Computed values

r²SCAN+rVV10 predicts that Te2Se (C2) (temperature: 300) has a largest principal value of the r2SCAN BTE lattice thermal conductivity tensor at room temperature of 2.88 W/m-K, a r2SCAN-BTE orientationally averaged lattice thermal conductivity at room temperature in the isotopically pure limit of 1.83 W/m-K, a relative weight of four-phonon processes in the scattering of heat-conducting phonons at room temperature (r2SCAN Boltzmann transport) of 7.0 %, a κ-weighted median phonon MFP (r2SCAN, BTE, 300 K) of 20.6 nm, a lattice thermal conductivity along the a axis at room temperature from the Boltzmann transport equation with r2SCAN of 1.54 W/m-K and a b-axis lattice thermal conductivity at room temperature from the Boltzmann transport equation with r2SCAN of 1.02 W/m-K. r2SCAN meta-GGA predicts that B2 C1 N1 (Pmma, #51) has a rigidity modulus of 333 GPa and a Young's modulus E of 754 GPa. r2SCAN meta-GGA predicts that the (2-21) surface of Sc3ZnAl7Ge (P-1) has a work function Φ of 4.28 eV. r2SCAN meta-GGA gives As1 Li1 Mn3 Te3 (R3m, #160) a density of 4.54 g/cc, an energy above the convex hull of competing phases of 194 meV atom⁻¹, an E_coh of 3.08 eV per atom and an electronic DOS g(E_F) of 0.24 per eV per atom. Boltzmann equation in r²SCAN+rVV10 gives ScBr2Cl (C2/m) (temperature: 300) an isotropically averaged lattice contribution to the thermal conductivity at room temperature (vdW-corrected r2SCAN) of 3.1 W/m-K, a minimum principal component of κ_ph(300 K) from the BTE at the r²SCAN level of 0.62 W/m-K, a κ_L anisotropy (max/min) at room temperature from the r²SCAN phonon BTE of 8.97, an average frequency-normalised phonon linewidth at room temperature (Boltzmann transport, r2SCAN) of 2.84 % and a wave-like tunneling fraction of the lattice thermal conductivity at room temperature from the Boltzmann transport equation with r2SCAN of 6.90 %. ensemble Monte Carlo (on r²SCAN's valleys corrected by HSE06) gives chalcopyrite BeSiAs2 (bands: hse06, direction: fastest, kelvin: 300, field: 100, length: 50) an electron mobility parallel to the electric field (Monte Carlo) of 670 cm²/Vs. r2SCAN meta-GGA gives K8 Li1 Te1 (P4/nmm, #129) a ΔE_f of -0.37 eV per atom. r²SCAN+U predicts that the (010) surface plane of Ag3 Bi2 Na1 Ni4 O24 V6 (P-1, #2) (remark: perhaps lowered by a distortion) has a γ_surf of 0.60 J m⁻². r2SCAN meta-GGA predicts that LaB12 (Fm-3m) (spin-orbit: if heavy) has an ω_log of 53.7 meV and a λ × mean-squared phonon energy from r2SCAN (SOC correction included, if any) of 1627 meV². r2SCAN meta-GGA predicts that Ag5Mn4Ga5CrTe15 (Cm) has a density of 5.50 g/cc, an energy above the convex hull of competing phases of 50 meV atom⁻¹, an E_coh of 3.00 eV per atom and an electronic DOS g(E_F) of 0.03 per eV per atom. r²SCAN+rVV10 gives the (10-10) surface plane of S (R-3, #148) a γ_surf of 0.20 J m⁻². r²SCAN with the gap of HSE06, with independent particles gives Bi2 Ca1 O4 (C2/c, #15) an extinction coefficient k of the film at 193 nm of 1.10 and a Re(ñ) of the film at 193 nm of 2.24. r2SCAN meta-GGA gives Hf3BN2 (Immm) a B_0 of 241 GPa. r²SCAN+rVV10 predicts that Ba2 Bi2 Ca1 (I-42d, #122) has a ΔE_f of -1.09 eV per atom. r²SCAN+rVV10 gives the (101) surface plane of Ba6 Bi3 F8 Sr1 (Pbam, #55) a γ_surf of 0.66 J m⁻². HSE06 hybrid DFT gives Al1 As4 Ge1 In3 Si1 (Cm, #8) a computed band gap of 1.06 eV. r2SCAN meta-GGA predicts that Be12BC5 (P4/nmm) has a magnetic moment of 0.00 μB/atom. r²SCAN+rVV10 gives the (110) surface of In4GaN5 (Pna21) a γ_surf of 1.78 J m⁻². r2SCAN meta-GGA predicts that CoPt2 (I4/mmm) has a V/N of 14.0 Å³ per atom. r2SCAN meta-GGA predicts that Fe2 Ga1 (Immm, #71) has a magnetic moment of 1.69 μB/atom. r2SCAN meta-GGA predicts that Ru3 Si2 Th1 (P63/mcm, #193) has a density of 10.03 g/cc, an energy above the convex hull of competing phases of 53 meV atom⁻¹, an E_coh of 6.47 eV per atom and an electronic DOS g(E_F) of 0.57 per eV per atom. HSE06 hybrid DFT predicts that Ba1 C1 O3 (R3m, #160) has a computed band gap of 6.29 eV. r2SCAN meta-GGA predicts that C1 Si3 Ti5 (P63/mcm, #193) has a ρ(300 K) for 8 nm × 8 nm wire from r2SCAN of 44.9 μΩ·cm. r²SCAN+rVV10 gives Ag1 Au1 Si1 Te4 Zn1 (I-4, #82) a density of 6.50 g/cc, an energy above the convex hull of competing phases of 44 meV atom⁻¹ and an E_coh of 3.09 eV per atom.